According to HSEsol, a (0 0 1)-oriented surface of CsI2Br (space group Pnma) (thickness t = 14.5 Å) has a calculated band gap of 2.9 eV.